Computed values

Task: estimate the DD-r2SCAN result for H_i in molybdenite (molybdenum(IV) sulfide) in P63/mmc (spin magnetic moments of 0 and 1 μB in charge states +1 and 0, respectively) (remark: from an extrapolated curve; such values missed their lab check).
Answer: Franck–Condon relaxation energy in charge state 0 after a vertical transition from charge state +1 0.47 eV

Q: What does r2SCAN with HSE06 band edges give for a vanadium-on-Ga substitution in corundum-type gallia (remark: this method missed its lab check on levels)?
A: The ZPL energy for electron capture by the +2 charge state is 2.38 eV, the relaxation energy for electron capture in charge state +2 is 1.04 eV, the avg. phonon energy (e⁻ capture at q = +2) is 77 meV, the lower-bound Huang-Rhys factor for capture of an electron by the defect with charge +2 is 13.6, the classical NMP barrier (e⁻ capture, initial charge state +2) is 0.43 eV and the emission FWHM at 300 K for electron capture in charge state +2 is 0.70 eV.

Q: What does RPBE give for an adsorbed Pd monomer at a type-B step (triangular microfacet) on Al(111) (remark: the adatom is metastable, as it's lower once it enters or rearranges the surface)?
A: The total-energy difference, adatom at the base of the step minus adatom on the terrace is -0.750 eV.

Q: What does HSE06 give for Zn_Al defect near the interface between amorphous Al2O3 and the amorphous In3GaZn2O8 beneath it (4-coordinated site (all O) in amorphous Al2O3, 2.3 Å away from interface 2) (remark: one site in one model; the glass itself may hold the carrier; this method missed its lab check; includes rebonding)?
A: The vertical transition level relative to the a-In3GaZn2O8 valence band maximum, q = 0 → -1 is 2.05 eV, the reorganisation energy released in charge state -1 after vertical charge transition from 0 is 1.41 eV and the configuration coordinate displacement ΔQ for the 0/-1 transition is 3.8 amu^½ Å.

Task: estimate the DD-PBE0 on HSE06 geometries result for the (Ga_Mg–N_O) defect complex in magnesia (MgO) (charge -1, spin 1/2, about C4v symmetry, nucleus: Mg with 6 O at 1.97 to 2.12 Å, 4.46 Å from the atom with the most spin) (remark: this charge is never the stable one; the isotropic part lacks core polarization).
Answer: ²⁵Mg isotropic hyperfine coupling constant -8.90 MHz and ²⁵Mg axial hyperfine parameter b (A∥ = a + 2b) -0.44 MHz

Task: estimate the r2SCAN+rVV10 result for the reaction HCl(g) → Cl(surface) + 1/2 H2(g) on rearranged bare (0001)-oriented beta-Si3N4 surface after adsorbing 12.0 × 10¹⁴ Cl atoms/cm² (in-plane supercell area: 1.50 nm2) (remark: not checked against measurements; a rebuilt layer, which a real surface needn't reach; its edge-sharing tetrahedra may be unusually reactive).
Answer: mean ΔE_rxn from zero up to this coverage -0.61 eV

Q: What does B3LYP-D4/C-PCM give for the breaking of the Si-N bond of the SiN_x model cluster Si(NH2)3-NHSi(OH)3 by the HF/H3O⁺ pair in water (3 additional explicit water molecules, 1 M preassociated etchant, associative pathway) (remark: this method missed its lab check; probably overstates the barrier, as another protonated group would leave first; ωB97M-V's Si-N barriers are far below those from measured etch rates)?
A: The ΔG(lower → upper point) at T = 25 °C using the barrier-determining pair from ωB97M-V is 47.2 kJ mol⁻¹.

Task: estimate the r2SCAN result for an In atom (neighbours O at 2.07, 2.08, 2.11, 2.22, 2.32 and 2.39 Å; nearest metal Ga at 2.98 Å) in amorphous 1:1:2 indium-gallium-zinc oxide (pristine, quenched model 7) (remark: not checked against measurements; a learned potential made the glass).
Answer: initial-state contribution to the In 1s binding energy shift from the average over In atoms in the defect-free film -0.28 eV

Task: estimate the PBEsol on rescaled r2SCAN geometries result for interstitial H paired with Ta substituting for Mo in molybdenum (Mo) in Im-3m (108 atoms in the defect-free supercell) (remark: not checked against measurements; only an order of magnitude, with no vibrational entropy).
Answer: base-10 logarithm of the mass-action constant for pair formation at 100 °C (dilute solution, concentrations per host atom) 1.6 and base-10 logarithm of the mass-action constant for pair formation at 400 °C (dilute solution, concentrations per host atom) 1.4

Task: estimate the PBEsol on HSE06 geometries result for the (Ba_Hf–N_O) defect complex in monoclinic hafnium dioxide in P21/c (charge +2, spin 1/2, on the O site with 3 Hf at a mean 2.08 Å, about C1 symmetry, nucleus: Ba with 9 O at 2.32 to 3.16 Å and 1 N at 2.85 Å, part of the defect, 2.85 Å from the atom with the most spin) (remark: the isotropic part lacks core polarization).
Answer: isotropic ¹³⁷Ba hyperfine coupling a 19.6 MHz and anisotropic ¹³⁷Ba hyperfine parameter b (A∥ = a + 2b) 3.28 MHz

Task: estimate the PBEsol result for Ce-doped polar orthorhombic HfO2 (Pca2₁) with Ce on 12.5% of cation sites (epitaxially strained to the (111) plane of the polar phase at +2% biaxial strain, in its own lowest-energy orientation, single Hf28Ce4O64 SQS) (remark: not checked against measurements).
Answer: pseudocubic lattice parameter, shortest axis 5.116 Å, intermediate pseudocubic lattice parameter 5.136 Å and long-axis lattice parameter of the pseudocubic cell 5.310 Å

Q: What does HSE06 on r2SCAN+rVV10 geometries give for wurtzite AlN co-doped with 25% Mg and 25% Zr on the cation sublattice, with the dopants filling adjacent basal planes one after another (stress-free conditions, Al24Mg12Zr12N48 computational cell, 48 formula units reversing polarization by the lowest-barrier unconstrained path located)?
A: The calculated band gap (at the transition state) is 3.44 eV.

Q: What does r2SCAN give for an O atom (bonded to 2 In and 2 Zn at 1.95 to 2.35 Å) in amorphous In-Zn mixed oxide with a molar In-to-Zn ratio of 1:1 (pristine, quenched model 6) (remark: such values missed their lab check; a learned potential made the glass)?
A: The ¹⁷O QCC (C_Q) is -1.64 MHz and the ηQ is 0.65.

Q: What does r2SCAN give for a substrate-free layer, 2.95 nm thick, parallel to the (001) plane of niobium arsenide (NbAs) in I41md (20 atomic planes, different top and bottom terminations (top: Nb), ordered array of 8.3 N adatoms per nm² on the upper surface)?
A: The N height above the topmost atom of the film is 0.97 Å and the closest contact distance from adsorbed nitrogen to any niobium atom is 1.99 Å.

Q: What does HISS give for a near-interface oxygen interstitial in a-Al2O3/bixbyite-In2O3(001) (7.5 Å into the bixbyite In2O3 from interface 1, bonded to 1 In + 2 O at charge +2, bonded to 4 In at charge -2) (remark: one site in one model; not converged with the cell's size; the same calculation in HSE06 missed its lab check)?
A: The spacing of the (q/q−1) and (q+1/q) charge transition levels, U_eff = ε(q/q−1) − ε(q+1/q), at q = +1 is 0.09 eV.

Q: What does r2SCAN give for interstitial H in amorphous In-Nb oxide (In:Nb = 5:1) (charge -1, as a hydroxyl whose O is bonded to In at 2.18 Å, In at 2.25 Å, In at 2.46 Å, with the next O 1.79 Å from H) (remark: a learned potential made the glass; this method's wavenumbers just missed their lab check)?
A: The harmonic O–H bond-stretching wavenumber is 3425 1/cm, the O-H bond length is 0.981 Å and the Bader atomic charge of H is 0.59 e.

Task: estimate the LAK on r2SCAN geometries result for an O atom (bonded to 3 In; 2.98 Å from the defect) at interstitial H (charge -1; as a hydroxyl; nearest metals Zn at 2.6 Å, In at 2.9 Å, In at 2.9 Å, Ga at 3.0 Å and In at 3.1 Å) in amorphous 3:1:1 indium-gallium-zinc oxide (remark: such values missed their lab check; a learned potential made the glass; it may ionize in a larger cell; metals trap two of the electrons, and in HSE06 such forms are almost never as stable as charge +1).
Answer: ¹⁷O QCC (C_Q) 5.48 MHz

Q: What does DD-PBE0 on HSE06 geometries give for the (Al_Si–P_Si) defect complex in disilicon dinitride oxide (Si2N2O) in Cmc21 (charge -1, spin 1/2, about C1 symmetry, nucleus: O with 1 P at 1.61 Å and 1 Al at 1.78 Å, 1.61 Å from the atom with the most spin) (remark: this charge is never the stable one)?
A: The isotropic part of the ¹⁷O hyperfine tensor is -86.9 MHz, the anisotropic ¹⁷O hyperfine coupling constant b (A∥ = a + 2b) is -32.8 MHz, the ¹⁷O nuclear quadrupole coupling e²Qq/h is -4.91 MHz and the site spin magnetisation (Voronoi-cell integration) is 0.187 electrons.

Q: What does r2SCAN+rVV10 give for the reaction O-H* + O-GeH3* → (O)2GeH2* + H2 (later ligand exchange; following O-H* + Ge2H6 → O-GeH3* + GeH4; the grafted Ge is bonded to one O of the surface; GeH3 = germyl) on amorphous SiO2 with 4.1 OH/nm² (1.45 nm² simulation cell) (remark: one patch of a glass that a learned potential made)?
A: The transition-state Bader charge of the reacting O atom is -1.48 e and the transition-state Bader charge of the reacting Ge atom is 1.86 e.

Task: estimate the ωB97M-V//ωB97X-D3(BJ) result for the gas-phase dissociative electron attachment e⁻ + Hf(NMe2)3(OSiH3) → Hf(NMe2)2(OSiH3)⁻ + NMe2 (remark: not checked against measurements).
Answer: thermochemical threshold Eth(0 K) 3.75 eV

Q: What does harmonic transition-state theory on rev-vdW-DF2 give for the reaction CH3CCHCCH2* → CH2CCHCCH2* + H* on Al-terminated RuAl(100) precovered with 7.4 Al per nm² (1.07 nm² cell) (remark: this method missed its lab check on clean surfaces' barriers)?
A: The 200 °C forward rate constant, log10(k/s⁻¹) is 0.6, the 300 °C forward rate constant, log10(k/s⁻¹) is 2.6, the 400 °C forward rate constant, log10(k/s⁻¹) is 4.1 and the lg(k_rev/s⁻¹) at 300 °C, site-normalised, unit coverages is 2.7.

Q: What does harmonic transition-state theory on RPBE//rev-vdW-DF2 give for Al(CH3)2ClI* → Al(CH3)ClI* + CH3* on the Al/Cu-terminated θ-CuAl2(101) surface (remark: an earlier saddle may be higher)?
A: The 200 °C forward rate constant, log10(k/s⁻¹) is 5.6, the 300 °C forward rate constant, log10(k/s⁻¹) is 6.9, the 400 °C forward rate constant, log10(k/s⁻¹) is 7.8 and the lg(k_rev/s⁻¹) at 300 °C, site-normalised, unit coverages is 4.5.

Q: What does r2SCAN give for Br at a vacancy trap site in tungsten (W) in Pm-3n (energetically most favorable W site, Br adjacent to 10 W) (remark: not checked against measurements)?
A: The binding energy Eb between the vacancy and the Br interstitial (zero-point vibrations omitted, positive if binding is favourable) is 7.85 eV and the interstitial Br–vacancy binding energy including zero-point energy (positive = attractive) is 7.87 eV.

Task: estimate the DD-RSH-CAM + a hydrogenic model with r2SCAN's band mass result for Na_i in Bi3SbTe6 in R-3m (alloy with an ordered atomic arrangement) (remark: a lower state may be missing; spin-orbit coupling matters here, and is left out; this method missed its lab check).
Answer: donor level (1+/0) above Ev 0.56 eV and donor level (1+/0) below Ec 0.00 eV